decomposition of adsorbed Ru(PF3)2 to adsorbed Ru(PF3) and adsorbed PF3 on the Ru(0001) surface was studied in RPBE//rev-vdW-DF2 (remark: an earlier saddle may be higher), where its E_TS − E_IS, with the adsorbed reactant as initial state equals 0.31 eV.

the elementary step MoH2* + * → MoH* + H* on Mo(321) was studied in RPBE//rev-vdW-DF2, where its E_TS − E_IS, with the adsorbed reactant as initial state equals 0.18 eV.